Computed values

formula & space group & case & method & volume per atom [Å³/atom] \\
\hline
Zr$_{2}$HfCN$_{2}$ & I4mm & - & r²SCAN+SOC & 12 \\
TaPd2Ni & P4/mmm & -2.4% biaxial strain in the (001) plane & HSE06 hybrid DFT & 14 \\